Calculated properties

The (100) surface of Al$_4$CuNiRu$_2$ (I4mm, #107) (film 4.0 angstroms in thickness) was studied in DFT-r2SCAN, where its surface energy γ equals 2.12 J m-2.

Within HISS, the neutral As vacancy (VAs) in PtLa$_8$As$_3$Te$_4$ (R$\bar{3}$m, #166) (32-atom supercell) is found to have a D(E) averaged from about 0.4 eV below to about 0.4 eV above E$_F$ of 0.504 states/eV per atom.

The (110) surface of PdMn$_2$Hf$_3$ (P4/mmm, #123) (film 4.5 angstroms in thickness) was studied in DFT-HSE06, where its D(E) averaged from about 0.2 eV below to about 0.2 eV above E$_F$ equals 0.419 states/eV per atom, its spin polarization near the Fermi level equals 22.79 % and its maximum spin magnetic moment on a single atom equals 3.785 Bohr magnetons.

post-perovskite calcium tin oxide was studied in DFT-PBEsol, where its formation energy per atom equals -2.32 eV/atom.

Within DFT-r2SCAN, a neutral H vacancy in Cs2NaScH6 (Fm-3m) (40-atom cell) is found to have a net spin magnetization integrated over the cell of 1 Bohr magnetons and a maximum spin magnetic moment on a single atom of 0.167 Bohr magnetons.

W substituting for Au in Au3Cu (Pm-3m) (1 in 24) was studied in DFT-HSE06, where its D(E) averaged from about 0.4 eV below to about 0.4 eV above E$_F$ equals 0.314 states/eV per atom.

Within DFT (LDA), Zn substituting for Cd in MgCd2O3 (Cmc21) (1 in 12) (remark: doubtful: it includes the strain energy of another functional's geometry) is found to have a substitution energy E$_{sub}$ of -0.93 eV.

Ge at the As position (GeAs) in Ga$_4$NPAs$_2$ (P$\bar{4}$m2, #115) (substitution level 1/8) was studied in DFT-r2SCAN, where its unit-cell parameter a equals 3.758 Å, its unit-cell edge length c equals 10.67 Å, its average bond length at the dopant site (4 nearest neighbors) equals 2.403 Å and its per-atom volume change ΔV/V$_0$ equals 0.102 %.

Within DFT-PBEsol, the (010) surface of In$_2$O$_3$ (indium sesquioxide) (Pbcn, #60) (film 5.5 angstroms in thickness) is found to have an ionisation energy of 6.35 eV. When In2O3 (Ia-3) is measured, the ionisation energy is 8.15 eV.

Within DFT-HSE06, the (100) surface of Pd$_2$La$_2$Ca (P4/mbm, #127) (film 11.9 angstroms in thickness) is found to have a calculated electronic band gap of 0.00 eV.

The (100) surface of YZrGe (P4/nmm) (8.3 Å film) was studied in r²SCAN+SOC (remark: doubtful: it includes the strain energy of another functional's geometry), where its surface energy γ equals 1.56 J m-2.

Within DFT-r2SCAN, the (110) surface of Au$_8$Ir (I4/mmm, #139) (film 18.2 angstroms in thickness) is found to have an E$_{vac}$ − E$_F$ of 5.14 eV.

Within HISS, Ga$_8$Pt$_5$NiSr$_2$ (Imma, #74) (far configuration) (remark: doubtful: it includes the strain energy of another functional's geometry) is found to have a pair association energy (negative favors association) of -0.040 eV.

V$_3$Ca$_2$O$_8$ (C2/m, #12) was studied in rMS-RPBEl, where its magnetic moment equals 0.23 μB per atom.

The (100) surface of MoFr$_2$OCl$_5$ (I4mm, #107) (film 3.6 angstroms in thickness) was studied in DFT-r2SCAN, where its CBM depth below vacuum equals 4.02 eV.

Within HSE06+D3(BJ), a Bi<sub>Mo</sub> center in trigonal W<sub>2</sub>TiMoS<sub>8</sub> (P3m1, #156) (1 in 4) is found to have a D(E) averaged from about 0.4 eV below to about 0.4 eV above E$_F$ of 0.167 states/eV per atom.

A slab model of the (110) surface of MgC$_2$ (magnesium dicarbide) (~14 Å thick) was studied in TASK, where its ionisation energy equals 6.43 eV.

The neutral Se vacancy (Vac$_{Se}$) (next to 3 Mn and 1 V) in Mn$_2$VSe$_3$ (Pm, #6) (24 atoms per supercell, pure elements as reference) was studied in rVV10, where its formation energy equals 2.70 eV.

Within r²SCAN+rVV10, the (001) surface of pyrite-type iron ditelluride (film 12.4 angstroms in thickness) is found to have a surface energy γ of 1.01 J m-2.

The (11-20) surface of HfNbWC3 (P3m1) (7.9 Å film) was studied in vdW-DF2, where its E$_{vac}$ − E$_F$ equals 4.30 eV.

Ge at the Ga position (GeGa) in Ga$_2$Zn$_5$La (Immm, #71) (substitution level 1/8) was studied in DFT-r2SCAN, where its substitution energy E$_{sub}$ equals 0.21 eV.

Within DFT-PBEsol, neutral antisite Mg on the Ag sublattice (MgAg) (next to 6 Ag, 2 Al and 6 Mg) in AlAg$_6$Mg$_5$ (C2/m, #12) (24-atom supercell) is found to have a D(E) averaged from about 0.4 eV below to about 0.4 eV above E$_F$ of 0.274 states/eV per atom.

The (0001) surface of V$_3$C$_2$ (R$\bar{3}$c, #167) (film 4.6 angstroms in thickness) was studied in DFT-r2SCAN, where its D(E) averaged from about 0.2 eV below to about 0.2 eV above E$_F$ equals 0.608 states/eV per atom.

AlLa$_5$Mg$_4$ (P4/mmm, #123) was studied in DFT-HSE06, where its calculated electronic band gap equals 0.00 eV.